formula	case	theory	length of the Cu–I bond that is cleaved in the reaction [Å]	Mayer bond order of the Cu–I bond broken in the reaction	length of the Si–Cl bond that is cleaved in the reaction [Å]	Mayer bond order of the Si–Cl bond broken in the reaction	r(Cu–Cl) for the bond made in the reaction [Å]	Mayer bond order of the Cu–Cl bond formed in the reaction
initial complex of CuI with SiCl4 on the gas-phase ligand-exchange pathway to CuCl + SiCl3I	singlet state	ωB97X-D3(BJ)	2.37	1.06	2.08	1.00	2.26	0.44